Q: What does LDA on r2SCAN+rVV10 geometries give for a free-standing (101) film of 5 cation layers cut from tetragonal (P42/nmc) HfO2 (indexed on a 3.6 × 3.6 × 5.2 Å cell, with 2 H2O taken up on each face per 45 Å² cell) (remark: not checked against measurements)?
A: The energy of the crystal that it was cut from relative to the bulk monoclinic (P21/c) phase is 114.6 meV per cation.